Computed values

orthorhombic ScAlN2(110) [wurtzite (10-10)]/rhombohedral MgAl2Se4(0001) heterostructure, fit 2; r2SCAN+rVV10 with HSE06 band edges; band offset VBM(ScAlN2) − VBM(MgAl2Se4): 0.287 eV; band offset CBM(ScAlN2) − CBM(MgAl2Se4): 2.54 eV
rhombohedral FeBO3(10-11)/tetragonal SnO2(100) heterostructure; r2SCAN+rVV10 with HSE06 band edges; band offset VBM(FeBO3) − VBM(SnO2): 0.345 eV; band offset CBM(FeBO3) − CBM(SnO2): 1.22 eV
hcp Tl(10-10)/tetragonal LaCuOS(001) Schottky contact; r2SCAN+rVV10 with HSE06 band edges (remark: this method failed a lab check: a barrier's change between two metals on one substrate); n-SBH: 1.86 eV; p-SBH: 1.00 eV
film of Ir3Ca on a-HfO2; r²SCAN (remark: a learned potential made the glass; this method failed a lab check: effective work function on HfO₂); effective workfunction Φ_eff: 3.50 eV
Rh3Mg on amorphous HfO2; r²SCAN (remark: a learned potential made the glass; this method failed a lab check: effective work function on HfO₂); effective workfunction Φ_eff: 4.08 eV
antiperovskite Sc3InN (Pm-3m); r²SCAN; strain ε of the best symmetry-retaining coincidence lattice with AlN(0001): 1.4 %; smallest commensurate supercell area on AlN(0001) with strain ≤ 2%: 33 Å²; lattice mismatch strain with AlN(0001) for the best simple match that retains symmetry: 1.4 %; ε_misfit on AlN(0001) (best simple lattice match): 1.4 %
cubic ZrO2(110) on orthorhombic BiVO4(010); r2SCAN+rVV10; work of separation: 1.21 J m⁻²; shortest distance across the interface: 2.10 Å; interface dipole (ID): -0.602 eV
bcc Ta(110)/cubic SrF2(111) Schottky contact, fit 3; r2SCAN+rVV10 with HSE06 band edges (remark: this method failed a lab check: a barrier's change between two metals on one substrate); n-SBH: 2.84 eV; p-SBH: 6.23 eV
Pnma PtSi(101) on P63/mmc LaSeF(0001); r2SCAN+rVV10; shortest distance across the interface: 2.47 Å; interface dipole (ID): 0.185 eV
film of Al3Zr on a-ZrO2; r²SCAN (remark: a learned potential made the glass; this method failed a lab check: effective work function on HfO₂); effective workfunction Φ_eff: 3.73 eV
Pm-3m Sr3BiN(100) on Fd-3m Si(100), fit 2; r2SCAN+rVV10; work of separation: 1.83 J m⁻²; shortest distance across the interface: 1.69 Å; interface dipole (ID): -2.52 eV
tetragonal TiAl3(112)/orthorhombic Ge2ON2(110) Schottky contact; r2SCAN+rVV10 with HSE06 band edges (remark: this method failed a lab check: a barrier's change between two metals on one substrate); n-SBH: 0.983 eV; p-SBH: 3.48 eV
tetragonal RbAgO(100)/tetragonal CuInSe2(103) heterostructure; r2SCAN+rVV10 with HSE06 band edges; band offset VBM(RbAgO) − VBM(CuInSe2): -0.526 eV; band offset CBM(RbAgO) − CBM(CuInSe2): 1.61 eV
hexagonal CdS(10-10)/trigonal CaMg2N2(0001) heterostructure, fit 2; r2SCAN+rVV10 with HSE06 band edges; band offset VBM(CdS) − VBM(CaMg2N2): -0.921 eV; band offset CBM(CdS) − CBM(CaMg2N2): -2.04 eV
bcc V(100)/cubic CaO(100) Schottky contact; r2SCAN+rVV10 with HSE06 band edges (remark: this method failed a lab check: a barrier's change between two metals on one substrate); n-SBH: 0.977 eV; p-SBH: 4.33 eV
trigonal Co2AlSi2(01-11) on monoclinic MoO2(10-1); r2SCAN+rVV10; work of separation: 1.78 J m⁻²; shortest distance across the interface: 1.66 Å; Φ(Co2AlSi2) − Φ(MoO2): -0.145 eV
film of W3Zr on a-ZrO2; r²SCAN (remark: a learned potential made the glass); work function of the metal surface exposed by separating the interface: 3.64 eV; unrelaxed interfacial separation energy per unit area: 3.57 J m⁻²
tetragonal Sn(101)/zircon-type HfSiO4(100) Schottky contact; r2SCAN+rVV10 with HSE06 band edges (remark: this method failed a lab check: a barrier's change between two metals on one substrate); n-SBH: 2.55 eV; p-SBH: 4.74 eV
Pm-3m PrHg(111) on R-3m Cs2O(0001); r2SCAN+rVV10; shortest distance across the interface: 3.53 Å; interface dipole (ID): 1.92 eV
tetragonal Sr3Ti2O7(001) on orthorhombic CaTiO3(010); r2SCAN+rVV10; work of separation: 2.76 J m⁻²; shortest distance across the interface: 1.99 Å; interface dipole (ID): -3.02 eV
Re on top of ZnSe(001); r²SCAN; interfacial energy σ: 1.71 J m⁻²
trigonal Sb2Te(0001) on pyrochlore La2Zr2O7(110); r2SCAN+rVV10 (remark: this method failed a lab check: work of separation); work of separation: 0.280 J m⁻²
film of La3Al on a-HfO2; r2SCAN with HSE06 band edges (remark: a learned potential made the glass; doubtful); p-SBH: 4.54 eV
orthorhombic Sr2Si(001)/cubic RbF(100) heterostructure; r2SCAN+rVV10 with HSE06 band edges; band offset VBM(Sr2Si) − VBM(RbF): 7.01 eV; band offset CBM(Sr2Si) − CBM(RbF): 0.0617 eV